DFT results

formula; case; method; remark; result
C substituting for one W atom at a depth of 5.1 Å in Si-terminated tetragonal WSi₂(112); C displaced from the lattice site after relaxation; r²SCAN+rVV10 on rescaled rev-vdW-DF2 geometries; "the same calculation in rev-vdW-DF2 missed its lab check on pure metals; metastable, as a structure with a displaced host atom lies lower"; substitution energy E_subst with CH₄ gas minus 2 H₂ as the C source and solid W as the W sink 6.86 eV
substitutional I atom in the top layer of Rh(110); I displaced from the lattice site after relaxation; BEEF-vdW on rescaled rev-vdW-DF2 geometries; "the same calculation in rev-vdW-DF2 missed its lab check on pure metals; metastable, as the impurity lies lower away from the site"; "E_sub (I from HI(g) − ½H₂(g), Rh to Rh(s)) -1.44 eV; impurity segregation energy, E(this site) − E(same site type 5.2 Å deep) -3.64 eV"
NbSi₂(101̄2) slab with one Ru atom substituted at the Nb site 1.2 Å below its Si-terminated surface; -; RPBE on rescaled rev-vdW-DF2 geometries; the same calculation in rev-vdW-DF2 missed its lab check on pure metals; "Ru_Nb defect formation energy with chemical potentials from solid Ru and solid Nb 0.08 eV; impurity segregation energy, E(this site) − E(same site type 4.1 Å deep) -0.59 eV"
substitutional B atom in the top layer of W(110); -; rev-vdW-DF2; this method missed its lab check on pure metals; "formation energy of substitutional B at the W site relative to BH₃(g) − 3/2 H₂(g) and W(s) -0.12 eV; impurity segregation energy, E(this site) − E(same site type 4.4 Å deep) -1.58 eV"
substitutional W atom in the top layer of Mo(110); -; RPBE on rescaled rev-vdW-DF2 geometries; the same calculation in rev-vdW-DF2 missed its lab check on pure metals; "W_Mo defect formation energy with chemical potentials from solid W and solid Mo 0.17 eV; impurity segregation energy, E(this site) − E(same site type 4.4 Å deep) 0.17 eV"
F in place of one Co atom in the top plane of the Co/Si-terminated CoSi2(110) surface; F relaxes off the site; r²SCAN+rVV10 on rescaled rev-vdW-DF2 geometries; the same calculation in rev-vdW-DF2 missed its lab check on pure metals; "energy to replace cobalt with fluorine, using ferromagnetic solid cobalt and gas-phase HF minus ½ H₂ as reservoirs -0.30 eV; impurity segregation energy, E(this site) − E(same site type 3.8 Å deep) -2.63 eV"
substitutional Hf at a site 1.8 Å below the Ir(100) surface; -; BEEF-vdW on rescaled rev-vdW-DF2 geometries; "the same calculation in rev-vdW-DF2 missed its lab check on pure metals; the real surface reconstructs, unlike this one"; "Hf_Ir defect formation energy with chemical potentials from solid Hf and solid Ir -2.67 eV; impurity segregation energy, E(this site) − E(same site type 3.8 Å deep) -0.46 eV"
one S atom filling a single Al vacancy 4.2 Å beneath the Al/Ni-terminated (110) facet of NiAl; -; rev-vdW-DF2; this method missed its lab check on pure metals; energy to replace one aluminum atom with sulfur, using gaseous H₂S minus H₂ as the source and solid aluminum as the sink 2.26 eV
Br in place of one Si atom 2.7 Å below the Si-terminated hexagonal MoSi2(10-11) surface; -; BEEF-vdW on rescaled rev-vdW-DF2 geometries; "the same calculation in rev-vdW-DF2 missed its lab check on pure metals; metastable, as a structure with a displaced host atom lies lower"; "E_sub (Br from HBr(g) − ½H₂(g), Si to Si(s)) 3.96 eV; impurity segregation energy, E(this site) − E(same site type 4.5 Å deep) -0.63 eV"
PtSi(011) slab with one Ag atom substituted at the Pt site 1.0 Å below its Si-terminated surface; silver atom shifts off its nominal site on relaxing, crystal axes b < a < c; RPBE on rescaled rev-vdW-DF2 geometries; the same calculation in rev-vdW-DF2 missed its lab check on pure metals; "Ag_Pt defect formation energy with chemical potentials from solid Ag and solid Pt 1.74 eV; impurity segregation energy, E(this site) − E(same site type 4.0 Å deep) -0.46 eV"
one F atom filling a single Co vacancy 4.3 Å beneath the Co/Si-terminated (100) facet of CoSi; -; BEEF-vdW on rescaled rev-vdW-DF2 geometries; "the same calculation in rev-vdW-DF2 missed its lab check on pure metals; the clean slab may be magnetic"; energy to replace cobalt with fluorine, using ferromagnetic solid cobalt and gas-phase HF minus ½ H₂ as reservoirs 3.98 eV
Ag in place of one Si atom 0.6 Å below the Si-terminated C54-TiSi2(111) surface; axes a < b < c; RPBE on rescaled rev-vdW-DF2 geometries; "the same calculation in rev-vdW-DF2 missed its lab check on pure metals; the clean surface is partly reconstructed; metastable, as a structure with a displaced host atom lies lower"; "Ag_Si defect formation energy with chemical potentials from solid Ag and solid Si 0.87 eV; impurity segregation energy, E(this site) − E(same site type 4.4 Å deep) -1.07 eV"
substitutional C at a lattice site 2.3 Å below the stepped Ru(101̄5) surface; C displaced from the lattice site after relaxation; RPBE on rescaled rev-vdW-DF2 geometries; the same calculation in rev-vdW-DF2 missed its lab check on pure metals; "substitution energy E_subst with CH₄ gas minus 2 H₂ as the C source and solid Ru as the Ru sink 3.11 eV; impurity segregation energy, E(this site) − E(same site type 3.9 Å deep) -1.27 eV"
Ti in place of one Al atom in the top plane of the Al-terminated Al3Ti(110) surface; -; rev-vdW-DF2; this method missed its lab check on pure metals; "Ti_Al defect formation energy with chemical potentials from solid Ti and solid Al 1.16 eV; impurity segregation energy, E(this site) − E(same site type 5.4 Å deep) 0.38 eV"
substitutional I at a top-layer Al site of the Al-terminated RuAl(100) surface; -; RPBE on rescaled rev-vdW-DF2 geometries; "the same calculation in rev-vdW-DF2 missed its lab check on pure metals; metastable, as the impurity lies lower away from the site"; "E_sub (I from HI(g) − ½H₂(g), Al to Al(s)) 1.57 eV; impurity segregation energy, E(this site) − E(same site type 5.8 Å deep) -2.15 eV"
ScSi(010) slab with one Mo atom substituted at the Si site 2.1 Å below its Sc-terminated surface; axes c < a < b, Mo relaxes off the site; RPBE on rescaled rev-vdW-DF2 geometries; "the same calculation in rev-vdW-DF2 missed its lab check on pure metals; a host atom moved far off its site"; "Mo_Si defect formation energy with chemical potentials from solid Mo and solid Si 2.53 eV; impurity segregation energy, E(this site) − E(same site type 5.4 Å deep) -0.56 eV"
substitutional Br at the Co site 0.2 Å below the Al/Co-terminated CoAl(110) surface; Br displaced from the lattice site after relaxation; r²SCAN+rVV10 on rescaled rev-vdW-DF2 geometries; "the same calculation in rev-vdW-DF2 missed its lab check on pure metals; the slab may have a lower magnetic state"; "energy to replace cobalt with bromine, using ferromagnetic solid cobalt and gas-phase HBr minus ½ H₂ as reservoirs -1.45 eV; impurity segregation energy, E(this site) − E(same site type 4.1 Å deep) -7.72 eV"
In-substituted θ-CuAl₂(001) (Al-terminated, one Al → In, site depth 2.3 Å); -; rev-vdW-DF2; this method missed its lab check on pure metals; "formation energy of substitutional In at the Al site relative to InH₃(g) − 3/2 H₂(g) and Al(s) -1.40 eV; impurity segregation energy, E(this site) − E(same site type 4.7 Å deep) 0.05 eV"
magnesium substituting for a single silicon atom 3.5 Å beneath the nickel-terminated (100) surface of delta-Ni₂Si; axis convention b < a < c; BEEF-vdW on rescaled rev-vdW-DF2 geometries; "the same calculation in rev-vdW-DF2 missed its lab check on pure metals; the clean slab may be magnetic"; Mg_Si defect formation energy with chemical potentials from solid Mg and solid Si 1.32 eV
one B atom filling a single Ni vacancy 0.3 Å beneath the Ni/Si-terminated (111) facet of NiSi; axis convention b < a < c; rev-vdW-DF2; this method missed its lab check on pure metals; "substitution energy of B for Ni (B referenced to gas-phase BH₃ minus 3/2 H₂, Ni to ferromagnetic bulk Ni) 0.96 eV; impurity segregation energy, E(this site) − E(same site type 4.0 Å deep) -0.49 eV"
substitutional Zn at a site 1.2 Å below the Cu(110) surface; -; BEEF-vdW on rescaled rev-vdW-DF2 geometries; the same calculation in rev-vdW-DF2 missed its lab check on pure metals; "Zn_Cu defect formation energy with chemical potentials from solid Zn and solid Cu -0.28 eV; impurity segregation energy, E(this site) − E(same site type 3.7 Å deep) -0.07 eV"